AlBN₂ (Pm), biaxial ε_∥ = +0.75%, (100) plane by PBEsol on HSE06 bands with spin–orbit coupling (remark: doubtful) => electron mobility at 300 K (normal to the strained plane) 89.45 cm²/(V s)
Al₃NPAs (Imm2) by PBEsol on HSE06 bands with spin–orbit coupling (remark: doubtful) => electron mobility at 300 K (normal to the strained plane) 1241 cm²/(V s)
WSSe (R3m), biaxial ε_∥ = +0.5%, (0001) plane by PBEsol on HSE06 bands with spin–orbit coupling => electron mobility at 300 K (normal to the strained plane) 479.7 cm²/(V s), hole mobility at 300 K (mean over directions) 428.6 cm²/(V s), hole mobility at 300 K (in the strained plane, on average) 522.1 cm²/(V s), hole mobility at 300 K (normal to the strained plane) 241.6 cm²/(V s)
pseudocubic Si₃P₄ (P-43m), biaxial ε_∥ = +0.75%, (110) plane by PBEsol on HSE06 bands with spin–orbit coupling => electron mobility at 300 K (normal to the strained plane) 218.2 cm²/(V s), hole mobility at 300 K (mean over directions) 233.4 cm²/(V s), hole mobility at 300 K (in the strained plane, on average) 139.7 cm²/(V s), hole mobility at 300 K (normal to the strained plane) 421.0 cm²/(V s)